Formula; Space group; System; Method; Result
zircon (ZrSiO4); -; point defect Ru_Si; DFT (r2SCAN); "shortest Ru–O separation, defect charge +3 1.72 Å; Ru off-site displacement, q = +3 0.20 Å; shortest Ru–O separation, defect charge +2 1.75 Å; Ru off-site displacement, q = +2 0.23 Å; shortest Ru–O separation, defect charge -2 1.95 Å; Ru off-site displacement, q = -2 0.01 Å"
Dy2O3; Ia-3, no. 206; point defect Ru_i; hybrid DFT (HSE06); "shortest Ru–O separation, defect charge +4 1.95 Å; shortest Ru–O separation, defect charge +3 2.09 Å; shortest Ru–O separation, defect charge +2 2.16 Å; shortest Ru–O separation, defect charge +1 2.19 Å; shortest Ru–O separation, defect charge 0 2.38 Å; shortest Ru–O separation, defect charge -2 2.00 Å"
rhombohedral LaAlO3; R-3c, no. 167; point defect Ru_La; DD-RSH-CAM; "shortest Ru–O separation, defect charge -1 1.98 Å; Ru off-site displacement, q = -1 0.99 Å; shortest Ru–O separation, defect charge -2 2.57 Å; Ru off-site displacement, q = -2 0.02 Å; shortest Ru–O separation, defect charge -3 2.11 Å; Ru off-site displacement, q = -3 1.65 Å"